Calculated properties

4H-SiC, As_C defect, 4H, hexagonal carbon site, +1 charge state, electron-phonon scattering neglected, isotropic average | HSE06 (partly with r2SCAN force constants) + T-matrix and Boltzmann transport (remark: the same calculation in r2SCAN missed its lab check on dopants that give free carriers; the defect's scattering is probably a little low; rough, as it's largely extrapolated to long waves) | κ_L at 300 K with 1 × 10²¹ defects/cm³ 76.2 W m-1 K-1